Calculated properties

We ran DFT (PBEsol) on the band of the bend of OH bonded to Ga and In (mixed with the Ga-O stretch of OH bonded to Ga and In; the lower in wavenumber of 2 such; one mode per cell) at the reacting site after the step O-MoO2Cl* + H2O → O-MoO2(OH)* + HCl (earlier: MoO2Cl2 binds at O-H and loses Cl as HCl) on a-InGaZnO4 surface at a coverage of 6.9 OH/nm² (supercell cross-section 1.2 nm²) (remark: not checked against measurements; one small patch, and a learned potential made the glass; the product may have lower forms) and found that its infrared intensity per cell for polarization perpendicular to the surface is 0.2 km/mol.
When the band of the bend of NH bonded to Ru and Si (the lower in wavenumber of 2 such; one mode per cell) at the reacting site after the step N-H* + RuCp2 → N-Ru(C5H5)* + CpH on β-phase Si3N4 (0001) surface with areal densities of 6.0 NH2/nm² and 6.0 NH/nm² (supercell cross-section 1.5 nm²) is calculated with r2SCAN+rVV10 (remark: not checked against measurements; the product may have lower forms; less sure, as it couples to atoms that were held), the infrared intensity per cell for polarization perpendicular to the surface is 1.6 km/mol.
We ran rev-vdW-DF2 on the band of the C-O stretch of O bonded to C and Ir (mixed with the antisymmetric deformation of CH3 bonded to C; C-C stretch of CH bonded to two C; the lower in wavenumber of 2 such; one mode per cell) at the reacting site after the step Si-H* + Ir(acac)3 → Si-Ir(acac)2* + Hacac on dimerized Si(100) slab (2×1 reconstruction, one terminal H per dimer atom) (supercell cross-section 1.2 nm²) (remark: not checked against measurements; the product may have lower forms) and found that its infrared intensity per cell for polarization perpendicular to the surface is 0.0 km/mol.
When the band of the O-H stretch of hydrogen-bonded OH bonded to Si (one mode per cell) at the reacting site after the step O-HfBr3* + NH3 → O-HfBr2(NH2)* + HBr (earlier: HfBr4 binds at O-H and loses Br as HBr) on α-cristobalite SiO2(101) with 4.9 single silanols per nm² (1.6 nm² cell) is calculated with DFT (PBEsol) (remark: not checked against measurements; another conformer than in r2SCAN+rVV10; the product may have lower forms; rough, from few k-points), the per-cell infrared absorption intensity summed over x and y in the surface plane is 2400 km/mol.
We ran r2SCAN+rVV10 on the band of the umbrella of CH3 bonded to Al (one mode per cell) at the reacting site before the step Cl* + AlMe2* → AlMe2Cl (earlier: AlMe2Cl monomer dissociates at its bond to Cl) on pristine Rh(111) slab (supercell cross-section 1.0 nm²) (remark: not checked against measurements) and found that its infrared intensity per cell for polarization perpendicular to the surface is 5.4 km/mol.
We ran DFT (PBEsol) on the band of the C-H stretch of CH3 bonded to N (the 5th highest in wavenumber of 5 such; one mode per cell) at the reacting site after the step Hf(NMe2)4 → Hf(NMe2)3* + NMe2* on pristine Ru(0001) slab (supercell cross-section 1.0 nm²) (remark: not checked against measurements; the product may have lower forms) and found that its infrared intensity per cell for polarization perpendicular to the surface is 0.5 km/mol.
We ran r2SCAN+rVV10 on the band of the C-H stretch of CH3 bonded to N (the lower in wavenumber of 2 such; one mode per cell) at the reacting site after the step Hf(NEtMe)4 → Hf(NEtMe)3* + NEtMe* on clean germanium (100) surface with p(2×2) dimer buckling (supercell cross-section 1.3 nm²) (remark: not checked against measurements; the product may have lower forms) and found that its infrared intensity per cell for polarization perpendicular to the surface is 2.4 km/mol.
When the band of the symmetric C-H stretch of CH3 bonded to Pt (2 modes per cell) at the reacting site after the step Pt(MeCp)Me3 → Pt(MeCp)Me2* + Me* on pristine Ir(111) slab (supercell cross-section 1.0 nm²) is calculated with DFT (PBEsol) (remark: not checked against measurements; other bonds also changed, which the equation doesn't show; the product may have lower forms), the infrared intensity per cell for polarization perpendicular to the surface is 17 km/mol.
We ran r2SCAN+rVV10 on the band of the Si-C stretch of CH3 bonded to Si (mixed with the wag of SiH2 bonded to C and Si; one mode per cell) at the reacting site after the step SiH3CH3(g) → SiH2CH3* + H* (at the two atoms of one dimer (bare Si and bare Si)) on 2×1 reconstruction of clean Si0.5Ge0.5(001) (supercell cross-section 2.5 nm²) (remark: not checked against measurements; the product may have lower forms) and found that its infrared intensity per cell for polarization perpendicular to the surface is 17 km/mol.
We ran DFT (PBEsol) on the band of the antisymmetric C-H stretch of CH2 bonded to two C (mixed with the antisymmetric C-H stretch of CH2 bonded to C and Si; antisymmetric C-H stretch of CH3 bonded to C; one mode per cell) at the reacting site after the step O-H* + Si(nPr)Cl3 → O-Si(nPr)Cl2* + HCl on OH-terminated α-Al2O3(0001) with 15.3 bridging OH nm⁻² (supercell cross-section 1.4 nm²) (remark: not checked against measurements; the product may have lower forms; rough, from few k-points) and found that its per-cell infrared absorption intensity summed over x and y in the surface plane is 8.7 km/mol.
We ran r2SCAN+rVV10 on the band of the antisymmetric deformation of CH3 bonded to Al (2 modes per cell) at the reacting site after the step AlHMe2 → AlMe2* + H* on pristine Mo(110) slab (supercell cross-section 1.1 nm²) (remark: not checked against measurements; the product may have lower forms) and found that its infrared intensity per cell for polarization perpendicular to the surface is 1.0 km/mol.
We ran rev-vdW-DF2 on the band of the O-H stretch of OH bonded to Al and Hf (one mode per cell) at the reacting site after the step O-H* + AlMe3 → O-AlMe2* + CH4 on hydroxylated monoclinic HfO2(-111), with 2.3 terminal OH and 2.3 bridging OH per nm² (1.3 nm² cell) (remark: not checked against measurements; the product may have lower forms) and found that its infrared intensity per cell for polarization perpendicular to the surface is 1.0 km/mol.
We ran r2SCAN+rVV10 on the band of the symmetric La-F stretch of F bonded to two La (mixed with the antisymmetric La-F stretch of F bonded to four La; antisymmetric La-F stretch of F bonded to three La; one mode per cell) on fluorinated hexagonal La2O3(0001), with 15.0 F per nm² (supercell cross-section 1.2 nm²) (remark: not checked against measurements; one of several forms of this termination; less sure, as it couples to atoms that were held) and found that its infrared intensity per cell for polarization perpendicular to the surface is 4.8 km/mol.
We ran r2SCAN+rVV10 on the band of the skeletal bend at CH bonded to two C and Co (mixed with the Co-C stretch of CH bonded to two C and Co; the lower in wavenumber of 2 such; one mode per cell) at the reacting site after the step aniline → NHPh* + H* (aniline dissociates at a bond to H) on pristine Co(0001) slab (supercell cross-section 0.8 nm²) (remark: not checked against measurements; the product may have lower forms) and found that its infrared intensity per cell for polarization perpendicular to the surface is 0.1 km/mol.
When the band of the rock of SH2 bonded to Zn (mixed with the wag of SH2 bonded to Zn; 3 modes per cell) at the reacting site before the step S-H* + MoO2Cl2 → S-MoO2Cl* + HCl on zincblende ZnS(110) surface with one H2S adsorbed per surface Zn atom and 1/3 of the molecules dissociated to SH + H (supercell cross-section 1.2 nm²) is calculated with r2SCAN+rVV10 (remark: not checked against measurements), the infrared intensity per cell for polarization perpendicular to the surface is 6.2 km/mol.
When the band of the rock of CH3 bonded to N (the higher in wavenumber of 2 such; 4 modes per cell) at the reacting site after the step Hf(NMe2)4 → Hf(NMe2)3* + NMe2* on pristine AlN(10-10) (supercell cross-section 0.9 nm²) is calculated with r2SCAN+rVV10 (remark: not checked against measurements; the product may have lower forms), the infrared intensity per cell for polarization perpendicular to the surface is 33 km/mol.